Simulation summary

r²SCAN gives an In3PdIr2Mg3(10-10) slab (space group P-62m, No. 189) (thickness t = 13.3 Å) a work function of 4.13 eV.
PBEsol predicts that Zn_Mg (site 2 of 2) in β-MoMgO4 (1 of 4 replaced) has a median energy of the optical transitions of 7.075 eV.